Computed values

r2SCAN+rVV10 predicts that a neutral As atom on Si's site in clean Si(001)-2×1, strained by −1.5% in its plane (calculated in a cell of 2.29 square nanometers) (remark: this method missed its lab check; a carrier lies partly on the slab's underside; may include the trapping of the dopant's carrier) has a surface segregation energy from the 9th to the 6th atomic layer, negative if favored of -0.12 eV. transition-state theory on r2SCAN+rVV10 gives the reaction SiH2I2(g) → SiH2I* + I* (dissociative adsorption; SiH2I goes to the Ge rest atom and I to the Ge adatom) at an adatom and the nearest rest atom (bare Ge and bare Ge) on 2×2 adatom structure of clean Ge(111) (cell cross-section 1.66 nm² parallel to the surface) (remark: this method missed its lab check on barriers) a log10(rate/s⁻¹) per free site from the gas at 1 Torr, 300 °C of 2.7, a log10(rate/s⁻¹) per free site from the gas at 1 Torr, 400 °C of 2.4, a log10(rate/s⁻¹) per free site from the gas at 1 Torr, 500 °C of 2.1, a log10(k/s⁻¹) from the adsorbed state at 300 °C of 10.3, a log10(k/s⁻¹) from the adsorbed state at 400 °C of 10.5 and a log10(k/s⁻¹) from the adsorbed state at 500 °C of 10.7.